With r²SCAN, we obtain for HfZrNi4B4 (P4/mmm) (no spin) a shear modulus of 156 GPa and a Young's modulus of 387 GPa.
Calculations on Ba3P6O6N8 (P-3) with r²SCAN yield a shear modulus of 58 GPa and a Young's modulus of 146 GPa.
With r²SCAN+rVV10, we obtain for GeSe (R-3m) a shear modulus of 22 GPa and a Young's modulus of 54 GPa.
With r²SCAN, we obtain for Cd2TiO4 (P4_322) a shear modulus of 42 GPa and a Young's modulus of 114 GPa.
Calculations on NaZn2GaSe4 (I-4) with r²SCAN+rVV10 yield a shear modulus of 17 GPa and a Young's modulus of 45 GPa.
Calculations on MgMnCo4 (F-43m) with r²SCAN yield a shear modulus of 56 GPa and a Young's modulus of 149 GPa.
Calculations on Zr5Ge4 (Pnma) with r²SCAN yield a shear modulus of 74.7 GPa and a Young's modulus of 188 GPa.
Calculations on BaCoTeO6 (P312) with r²SCAN+U yield a shear modulus of 46 GPa and a Young's modulus of 120 GPa.